First-principles data

| formula | space group | system | functional | result |
|---|---|---|---|---|
| Ga2GeTe | I-42d | +1% isotropic strain within the (001) plane | optPBE-vdW | total energy per atom referenced to zero strain 1.193 meV per atom; mean in-plane normal stress in the tension-positive convention 0.683 GPa |
| Ni2AuGa | P4/mmm | -2.4% isotropic strain within the (001) plane | PET-OMat-S (machine-learned potential) | total energy per atom referenced to zero strain 9.132 meV per atom; mean in-plane normal stress in the tension-positive convention -4.826 GPa |
| CsRbHCl | R3m | +0.8% isotropic strain within the (0001) plane | PET-OMat-S (machine-learned potential) | total energy per atom referenced to zero strain 0.208 meV per atom; mean in-plane normal stress in the tension-positive convention 0.113 GPa |
| ZrMo2O8 | Pmn21 | +1% uniaxial strain along [001] | PET-MAD-S 1.6 (machine-learned potential) | total energy per atom referenced to zero strain 0.460 meV per atom; axial stress under uniaxial loading (tensile positive) 0.820 GPa |
| LaLuNb2O8 | Cm | +2% isotropic strain within the (001) plane | r2SCAN+rVV10 | total energy per atom referenced to zero strain 8.230 meV per atom; mean in-plane normal stress in the tension-positive convention 4.916 GPa |
| K2Li2PtO4 | C2/m | +1% axial strain in the [001] direction | r²SCAN | total energy per atom referenced to zero strain 0.365 meV per atom; axial stress under uniaxial loading (tensile positive) 0.955 GPa |
| β-selenium dioxide | - | +0.8% isotropic strain within the (001) plane | rVV10 | total energy per atom referenced to zero strain 0.400 meV per atom; mean in-plane normal stress in the tension-positive convention 0.555 GPa |
| Ag2HgSnS3Se | Cm | +1% uniaxial strain along [010] | r2SCAN+SOC | total energy per atom referenced to zero strain 0.336 meV per atom; axial stress under uniaxial loading (tensile positive) 0.420 GPa |
| tetragonal barium peroxide | - | +1.5% axial strain in the [110] direction | r2SCAN+D4 | total energy per atom referenced to zero strain 1.284 meV per atom; axial stress under uniaxial loading (tensile positive) 1.920 GPa |
| TaIrSi | F-43m | -4.5% strain along the [111] axis, no transverse cell relaxation | GGA-PBEsol | total energy per atom referenced to zero strain 44.93 meV per atom; axial stress under uniaxial loading (tensile positive) -18.93 GPa |
| HgScAu2Si2 | P-6m2 | +1.5% biaxial strain in the (0001) plane | PET-OMAD-S (machine-learned potential) | total energy per atom referenced to zero strain 4.966 meV per atom; mean in-plane normal stress in the tension-positive convention 2.770 GPa |
| Ca2SSe | R-3m | +1.5% axial strain in the [0001] direction | DFT-LDA | total energy per atom referenced to zero strain 1.325 meV per atom; axial stress under uniaxial loading (tensile positive) 1.244 GPa |